Within harmonic transition-state theory on optB88-vdW//rev-vdW-DF2, the reaction CH3OH* → CH3O* + H* on Ru(0001) precovered with 5.9 Cl per nm² (1.02 nm² cell) (remark: the same calculation in rev-vdW-DF2 missed its lab check on clean surfaces' barriers) is found to have a log₁₀ of the forward rate constant kf (s⁻¹) at 200 °C of 4.5, a log₁₀ of the forward rate constant kf (s⁻¹) at 300 °C of 6.1, a log₁₀ of the forward rate constant kf (s⁻¹) at 400 °C of 7.2 and a base-10 logarithm of the per-site reverse rate constant in s⁻¹ at 300 °C and unit coverages of 6.2.